DFT results

When CuAu-ordered GaAs$_{0.5}$P$_{0.5}$ is calculated with DFT-PBE, the bulk modulus is 68 GPa.

When the (001) surface of orthorhombic NiGe in Pnma (5.7 Å film) is calculated with DFT-PBEsol, the density of states within about 0.2 eV of the Fermi level is 0.554 states/eV per atom.

When neutral antisite Ta on the Nb sublattice in lithium tantalum niobium oxide (Li$_{2}$TaNbO$_{6}$) in R$\bar{3}$ (40-atom cell, from the pure elements) is calculated with DFT-PBEsol, the formation energy is -0.6 eV.

We ran DFT-PBEsol on the Ga$_{2}$AsCl (100) surface in Pmn2$_{1}$ (7.9 Å film) (remark: doubtful: the cells may differ in a second way, such as a distortion that only some of them made, so their differences needn't come from the stated change) and found that its mean distance to the nearest neighbour is 2.406 Å and its shortest distance between two atoms is 2.335 Å.

We ran CHGNet 0.3.0 (machine-learned potential) on Li$_{4}$Mn$_{3}$FeAs$_{4}$O$_{16}$ in Pm (remark: not the ground state) and found that its bulk modulus is 57 GPa.

We ran r2SCAN+rVV10 on the (100) facet of titanium molybdenum ruthenium nitride (TiMo$_{2}$RuN$_{2}$) in Imm2 (8.3 Å film) (remark: doubtful: it includes the strain energy of another functional's geometry) and found that its surface energy is 2.1 J/m².

When Cd$_{2}$AsI in R3m is calculated with PET-OMat-S (machine-learned potential) (remark: without LO-TO splitting), the highest zone-center phonon is 201 cm⁻¹.

When magnesium antimonide (Mg$_{2}$Sb$_{3}$) in P$\bar{3}$m1 is calculated with PBE+D3(BJ), the density of states within about 0.2 eV of the Fermi level is 0.338 states/eV per atom.

When a neutral Sb vacancy defect (next to 3 Ga and 1 In) in indium gallium antimonide (InGa$_{2}$Sb$_{3}$) in P3m1 (24-atom cell) is calculated with DFT-PBE, the mean outward shift of the defect site's first shell of neighbours is -0.248 Å and the largest shift of a host atom is 1.192 Å.

We ran DFT-PBEsol on the WGeSi (110) surface in P4/mmm (9.2 Å film) and found that its surface energy is 2.2 J/m².

We ran DFT-PBEsol on a neutral Si vacancy defect (site 1 of 2) in ordered Ge$_{0.8125}$Si$_{0.1875}$ in Cm (32-atom cell, Ge-rich) (remark: doubtful) and found that its formation energy is 2.3 eV.

When the ordered Ga$_{0.2}$Al$_{0.8}$Sb (100) surface in Imm2 (4.4 Å film) is calculated with DFT-r2SCAN (remark: doubtful: it includes the strain energy of another functional's geometry), the surface energy is 0.5 J/m².